Computed values

| Compound | Space group | Method | Plasma frequency [eV] | Root-mean-square Fermi velocity [×10⁵ m/s] | ρλ [×10⁻¹⁶ Ω m²] | Plasma frequency along the direction where it is lowest [eV] | Maximum plasma frequency [eV] | ρ0λ along the best axis [×10⁻¹⁶ Ω m²] |
|---|---|---|---|---|---|---|---|---|
| Zr4RhPd3 | Pm | r2SCAN | 2.89 | 2.96 | 18.5 | 2.70 | 3.12 | 16.2 |